First-principles data

TaCo$_{47}$Ga$_{16}$ (Fmm2, orthorhombic) by r²SCAN => compression modulus 181 GPa
Ba$_{2}$ZnO$_{3}$ (C2/c, monoclinic) by r2SCAN+rVV10 => compression modulus 88 GPa
Ta$_{4}$Ni$_{9}$Cu$_{3}$ (Pmm2, orthorhombic) by r²SCAN => compression modulus 230 GPa
VMoO$_{2}$ (Pc, monoclinic) by r2SCAN+U => compression modulus 153 GPa
YCd$_{3}$ (Cmcm, orthorhombic) by GGA-PBEsol => compression modulus 67 GPa
Ag$_{8}$Mg$_{15}$Al$_{8}$GeTe$_{32}$ (I-4, tetragonal) by r²SCAN => compression modulus 41 GPa
CuScW$_{2}$O$_{8}$ (P2/c, monoclinic) by r²SCAN => compression modulus 135 GPa
Ca$_{2}$RhZn (P2$_{1}$/m, monoclinic) by r²SCAN => compression modulus 44 GPa
InTe$_{5}$ (Cm, monoclinic) by r2SCAN+rVV10 => compression modulus 42 GPa
Zr$_{6}$CoBi$_{2}$ (P-62m, hexagonal) by r²SCAN => compression modulus 113 GPa
aluminum orthophosphate (P2$_{1}$, monoclinic) by DFT-LDA => compression modulus 14 GPa [experiment: AlPO4 (berlinite, P3121): bulk modulus = 29.3 GPa (298 K, adiabatic, constant electric field)]
Na2CeMnO4 (P2/m) by r2SCAN+U => compression modulus 87 GPa
Ta$_{3}$V$_{7}$Si$_{6}$ (P-62m, hexagonal) by GGA-PBEsol => compression modulus 210 GPa
tungsten (Im-3m, cubic) by r²SCAN => compression modulus 321 GPa [experiment: bulk modulus = 323.2 GPa (bcc)]
LaPd$_{2}$Zn$_{9}$ (I4$_{1}$/amd, tetragonal) by r²SCAN => compression modulus 103 GPa
HfTiN (P3m1, trigonal) by r²SCAN => compression modulus 176 GPa
K2PdTe2 (Immm) by r2SCAN+rVV10 => compression modulus 27 GPa
Ti$_{2}$CrPd (Fm-3m, cubic) by r²SCAN => compression modulus 177 GPa
ThRu2P2 (Pnma) by r²SCAN => compression modulus 198 GPa
Sc$_{5}$Te$_{4}$Se (C2/m, monoclinic) by r²SCAN => compression modulus 67 GPa
Mg$_{2}$Pb$_{2}$As$_{3}$P (C2, monoclinic) by r2SCAN+rVV10 => compression modulus 50 GPa
In$_{2}$AlSb$_{3}$ (I-4m2, tetragonal) by r²SCAN => compression modulus 48 GPa
AgIn8 (I4/mmm) by GGA-PBEsol => compression modulus 49 GPa
Lu$_{2}$B$_{4}$O$_{9}$ (P-1, triclinic) by r2SCAN+rVV10 => compression modulus 178 GPa